Computed values

- Ir3ZnGa2 (P-3m1): r2SCAN meta-GGA calculated energy band gap 0.00 eV
- Ba₂CaIn₂O₆ (I4/mmm): HSE06 hybrid DFT calculated energy band gap 2.33 eV
- SrLa₁₂Sn₂TcO₂₄ (P1̄): HSE06 hybrid DFT calculated energy band gap 1.68 eV
- ZnPt₁₇S₃₆ (P2/m): HSE06+D3 net spin moment 0.01 μ_B/atom
- YN (P6₃/mmc): r2SCANh enthalpy of formation -1.86 eV per atom; vs measured: YN (fcc, Fm-3m): formation enthalpy -71.5 kcal/mol, or -1.55 eV/atom (298 K)
- La3Al5O12 (Ia-3d), (110) surface: r2SCAN meta-GGA (remark: may be polar) surface formation energy 1.80 J/m²
- HgZnBe2Te4 (P2221): r2SCAN+rVV10 net spin moment 0.00 μ_B/atom
- LiBC (P6₃/mmc): the study of doping limits (r2SCAN+rVV10, against HSE06's band edges) p-type pinning energy relative to the VBM -0.66 eV, E_C − E_F at the n-type doping limit -1.05 eV
- Pd₇Al₈ (Pm3̄m): r2SCAN meta-GGA average volume per atom 14.8 A^3/atom
- TiVB₃ (I4₁/amd), non-spin-polarized: r2SCAN meta-GGA enthalpy of formation -1.01 eV per atom
- Pd₃Pt₃Pb₂Si (P6̄2m): r2SCAN meta-GGA enthalpy of formation -0.39 eV per atom
- Sc₃AlO₆ (R3): HSE06 hybrid DFT calculated energy band gap 6.25 eV
- Al₂GeO₅ (C2/c), F in an interstitial position: r2SCAN, against HSE06's band edges acceptor level above the VBM 2.67 eV, energy separation between the deepest defect level and the nearest band edge 2.67 eV
- Ni₇Sc₂O₁₀ (P1̄), ion: Cu, by: interstitial, directions: 1: a learned potential (on structures that it relaxed and DFT didn't) E_m (Cu_i, lowest-barrier path, MLIP) 4.01 eV
- Hf₂Os₃Ga₂ (I4/mmm), (001) surface, slab: large: BEEF-vdW, on RPBE's structures BEEF-vdW adsorption energy of CO -0.69 eV
- chalcopyrite CuBSe2 (I-42d): r2SCANh calculated energy band gap 2.30 eV
- Ta₂B (I4/m), temperature: 1500: PET-MAD corrected by r2SCAN, by classical dynamics linear thermal expansivity α averaged over 300–1500 K in molecular dynamics with a DFT-corrected ML force field 6.7 ppm/K
- Li2Mg3SnP4 (I-42m): the study of doping limits (r2SCAN, against HSE06's band edges) p-type pinning energy relative to the VBM 0.97 eV, E_C − E_F at the n-type doping limit 0.80 eV, min(n-type doping limit below CBM, p-type doping limit above VBM) 0.80 eV
- ordered Mg₀.₂₅Cd₀.₇₅Pd (I4/mmm): r2SCAN meta-GGA theoretical density 9.84 g cm⁻³, formation energy with respect to competing phases -1 meV/atom, cohesive energy per atom 3.20 eV per atom, total DOS at the Fermi energy 0.22 per eV per atom
- Bi12RuO20 (R3): r2SCAN meta-GGA enthalpy of formation -1.25 eV per atom
- Pd₅Pt₃As₁₆ (R3̄): r2SCAN meta-GGA average volume per atom 18.2 A^3/atom
- Mn5Co4Au4Sn (Cmmm): r2SCAN meta-GGA net spin moment 0.00 μ_B/atom
- Mg₇Be₁₅In₂Te₂₄ (P1), non-spin-polarized: HSEsol average volume per atom 25.8 A^3/atom
- In₄PbBi₃ (I4/mcm), (103) surface: r2SCAN+rVV10 surface formation energy 0.50 J/m²
- BaLaScRuSiO₃ (P4/nmm): DFT (PBEsol) enthalpy of formation -2.50 eV per atom
- AcInO₃ (Pnma): HSE06 hybrid DFT calculated minimum vertical gap between the valence and conduction bands 3.92 eV
- ThAl₄C₄ (P3̄m1): HSE06 hybrid DFT calculated energy band gap 0.33 eV
- CdI2-type GeI2 (P-3m1), interstitial H: the study of a defect (r2SCAN+rVV10, against HSE06's band edges) defect formation energy E_f (E_F at midgap, most favorable chemical potentials) 1.61 eV, E_f(H_i⁺, E_F = E_VBM) 0.72 eV
- La₂Co (Pnma): r2SCAN meta-GGA mean surface energy of the equilibrium morphology 0.80 J/m², area fraction of the dominant facet family in the Wulff shape 20 %, flatness of the Wulff construction 1.06, degree of elongation of the equilibrium particle shape 1.18, sphericity Ψ of the equilibrium particle shape 0.94, nanoparticle formation energy (size 5 nm) 0.141 eV per atom
- Ba₄Mg₄SbAs₃F₄ (P4mm): r2SCAN meta-GGA net spin moment 0.00 μ_B/atom
- CaBeO₂ (P3₁21): r2SCAN meta-GGA enthalpy of formation -3.06 eV per atom
- Sc₃ZrP₄ (Pm3̄m), (100) surface: r2SCAN meta-GGA surface formation energy 0.85 J/m²